Simulation summary

SrBeSi2As4 (I-4, No. 82) by PBEsol+D3 (remark: doubtful: it relaxed to a cell whose proportions differ from the given one's by over 8%) → atomic volume 21.4 Å3/atom
Sc3AlN4 (Cmmm) by DFT (LDA) → atomic volume 10.2 Å3/atom
Rb2KPdCl6 (I4/m, No. 87) by PET-MAD-S 1.6 (machine-learned potential) → atomic volume 29.5 Å3/atom
Sr5MgO6 (C2/m, No. 12), ε_biax = +3% in the (100) plane by PET-MAD-S 1.6+D3(BJ) (machine-learned potential) → atomic volume 16.3 Å3/atom
MoNi2Si3 (R3m, No. 160) by MACE-MPA-0 (machine-learned potential) → atomic volume 13.9 Å3/atom
SrMg2As2 (I4/mmm) by SCAN → atomic volume 24.2 Å3/atom
Al8NP7 (P-4m2, No. 115), at a pressure of 6 GPa by PET-MAD-S 1.6 (machine-learned potential) → atomic volume 17.9 Å3/atom
ZrTa3SiGe3Te4 (Cm, No. 8) by r2SCAN+D3(BJ) → atomic volume 21.9 Å3/atom